Simulation summary

According to HSE, a Re atom occupying a Ga lattice site in wurtzite gallium nitride (charge +1, spin 1/2, about Cs symmetry, nucleus: Ga with 4 N at 1.93 to 1.98 Å, 3.25 Å from the atom with the most spin, mean of 2 alike) (remark: the isotropic part lacks core polarization) has a principal ⁶⁹Ga hyperfine value (smallest in size) of -8.23 MHz, a principal ⁶⁹Ga hyperfine value (middle in size) of -8.72 MHz and a principal ⁶⁹Ga hyperfine value (largest in size) of -9.96 MHz.